First-principles data

V_O with added N near the a-Al2O3/a-InGaZnO4 interface, in the amorphous Al2O3, 1.2 Å away from interface 1
functional: TASK
remark: one site in one model; the glass itself may hold the carrier; includes a wider rearrangement of the stack; the same calculation in HSE06 missed its lab check
(+2/0) charge transition level above the a-InGaZnO4 VBM: 0.95 eV

an O vacancy with 2 N in place of 2 O beside it near the interface of amorphous SiO2 on amorphous InGaZnO4 (model 2), 2.3 Å into the amorphous InGaZnO4 from interface 1
functional: DFT-r2SCAN
remark: one site in one model; one charge is only metastable; a nearby site is lower; a lower state of another sort isn't counted; includes a wider rearrangement of the stack; an unsure charge correction; its depth differs with its charge; the same calculation in HSE06 missed its lab check
(+4/+3) charge transition level above the a-InGaZnO4 VBM: 2.71 eV

tin on the gallium site with added hydrogen near the interface of a-HfO2 on a-InGaZnO4, in the amorphous InGaZnO4, 6.2 Å away from interface 1
functional: DFT-r2SCAN
remark: one site in one model; one charge is only metastable; the same calculation in HSE06 missed its lab check
(+2/+1) charge transition level above the a-InGaZnO4 VBM: 2.55 eV